Computed values

- a free-standing (110) film of 8 cation layers cut from polar orthorhombic (Pca21) HfO2, polar axis c, 1×2 cell, bare: r2SCAN+rVV10 (remark: not checked against measurements) effective coordination number (ECN) in cation layer 1 from the surface, top and bottom averaged 5.3, effective coordination number (ECN) in cation layer 2 from the surface, top and bottom averaged 6.7, effective coordination number (ECN) in cation layer 3 from the surface, top and bottom averaged 6.9, effective coordination number (ECN) in cation layer 4 from the surface, top and bottom averaged 6.8
- m-ZrO<sub>2</sub> (111) slab in vacuum (P21/c, 10 cation layers), bare: r2SCAN+rVV10 (remark: not checked against measurements) effective coordination number (ECN) in cation layer 1 from the surface, top and bottom averaged 5.5, effective coordination number (ECN) in cation layer 2 from the surface, top and bottom averaged 6.7, effective coordination number (ECN) in cation layer 3 from the surface, top and bottom averaged 6.7, effective coordination number (ECN) in cation layer 4 from the surface, top and bottom averaged 6.7, effective coordination number (ECN) in cation layer 5 from the surface, top and bottom averaged 6.7
- a free-standing (110) film of 5 cation layers cut from zinc blende (F-43m) ZnO, indexed on a 4.5 × 4.5 × 4.5 Å cell, bare: r2SCAN+rVV10 (remark: not checked against measurements) effective coordination number (ECN) in cation layer 1 from the surface, top and bottom averaged 2.9, effective coordination number (ECN) in cation layer 2 from the surface, top and bottom averaged 4.0, effective coordination number (ECN) in cation layer 3 from the surface, top and bottom averaged 4.0
- freestanding rutile-type GeO<sub>2</sub> (P42/mnm) nanosheet with (101) faces and a thickness of 6 cation layers, bare: r2SCAN+rVV10 (remark: not checked against measurements) effective coordination number (ECN) in cation layer 1 from the surface, top and bottom averaged 4.1, effective coordination number (ECN) in cation layer 2 from the surface, top and bottom averaged 6.0, effective coordination number (ECN) in cation layer 3 from the surface, top and bottom averaged 6.0
- freestanding (100)-oriented film of rocksalt MgO (Fm-3m, 8 cation layers thick), in-plane lattice relaxed, with areas as cut, bare: r2SCAN+rVV10 (remark: not checked against measurements) effective coordination number (ECN) in cation layer 1 from the surface, top and bottom averaged 5.0, effective coordination number (ECN) in cation layer 2 from the surface, top and bottom averaged 6.0, effective coordination number (ECN) in cation layer 3 from the surface, top and bottom averaged 6.0, effective coordination number (ECN) in cation layer 4 from the surface, top and bottom averaged 6.0
- a free-standing (01-11) film of 6 cation layers cut from hexagonal (P-3m1) La2O3, indexed on a 3.9 × 3.9 × 6.1 Å cell, bare: r2SCAN+rVV10 (remark: not checked against measurements) effective coordination number (ECN) in cation layer 1 from the surface, top and bottom averaged 5.0, effective coordination number (ECN) in cation layer 2 from the surface, top and bottom averaged 6.0, effective coordination number (ECN) in cation layer 3 from the surface, top and bottom averaged 5.9
- m-Hf<sub>0.5</sub>Zr<sub>0.5</sub>O<sub>2</sub> (-101) slab in vacuum (P21/c, 8 cation layers), Hf and Zr in alternate planes, with 1 H2O taken up on each face per 35 Å² cell: r2SCAN+rVV10 (remark: not checked against measurements) effective coordination number (ECN) in cation layer 1 from the surface, top and bottom averaged 5.8, effective coordination number (ECN) in cation layer 2 from the surface, top and bottom averaged 6.7, effective coordination number (ECN) in cation layer 3 from the surface, top and bottom averaged 6.7, effective coordination number (ECN) in cation layer 4 from the surface, top and bottom averaged 6.7
- freestanding rutile-type SnO<sub>2</sub> (P42/mnm) nanosheet with (100) faces and a thickness of 2 cation layers, bare: r2SCAN+rVV10 (remark: not checked against measurements) effective coordination number (ECN) in cation layer 1 from the surface, top and bottom averaged 4.8
- theta-Al<sub>2</sub>O<sub>3</sub> (100) slab model (space group C2/m, 6 cation layers, no substrate), indexed on a 11.8 × 2.9 × 5.6 Å cell, 2×1 cell, with 2 HCl taken up on each face per 33 Å² cell: r2SCAN+rVV10 (remark: not checked against measurements) effective coordination number (ECN) in cation layer 1 from the surface, top and bottom averaged 4.5, effective coordination number (ECN) in cation layer 2 from the surface, top and bottom averaged 4.9, effective coordination number (ECN) in cation layer 3 from the surface, top and bottom averaged 4.9
- unsupported ultrathin film of alpha-phase Ga<sub>2</sub>O<sub>3</sub> (corundum, R-3c) consisting of 8 cation layers parallel to (0001), indexed on a 5.0 × 5.0 × 13.4 Å cell, bare: r2SCAN+rVV10 (remark: not checked against measurements) effective coordination number (ECN) in cation layer 1 from the surface, top and bottom averaged 4.3, effective coordination number (ECN) in cation layer 2 from the surface, top and bottom averaged 5.9, effective coordination number (ECN) in cation layer 3 from the surface, top and bottom averaged 5.7, effective coordination number (ECN) in cation layer 4 from the surface, top and bottom averaged 5.7
- freestanding rutile-type TiO<sub>2</sub> (P42/mnm) nanosheet with (110) faces and a thickness of 6 cation layers, bare: r2SCAN+rVV10 (remark: not checked against measurements) effective coordination number (ECN) in cation layer 1 from the surface, top and bottom averaged 5.0, effective coordination number (ECN) in cation layer 2 from the surface, top and bottom averaged 5.6, effective coordination number (ECN) in cation layer 3 from the surface, top and bottom averaged 5.7
- freestanding (111) film of cubic-phase CeO<sub>2</sub> (fluorite, space group Fm-3m) with a thickness of 6 cation layers, bare: r2SCAN+rVV10 (remark: not checked against measurements) effective coordination number (ECN) in cation layer 1 from the surface, top and bottom averaged 7.0, effective coordination number (ECN) in cation layer 2 from the surface, top and bottom averaged 8.0, effective coordination number (ECN) in cation layer 3 from the surface, top and bottom averaged 8.0
- (11-20)-cut slab of B4 (wurtzite, P63mc) GaN with 16 cationic layers and vacuum on both sides, bare: r2SCAN+rVV10 (remark: not checked against measurements) effective coordination number (ECN) in cation layer 1 from the surface, top and bottom averaged 3.0, effective coordination number (ECN) in cation layer 2 from the surface, top and bottom averaged 4.0, effective coordination number (ECN) in cation layer 3 from the surface, top and bottom averaged 4.0, effective coordination number (ECN) in cation layer 4 from the surface, top and bottom averaged 4.0, effective coordination number (ECN) in cation layer 5 from the surface, top and bottom averaged 4.0, effective coordination number (ECN) in cation layer 6 from the surface, top and bottom averaged 4.0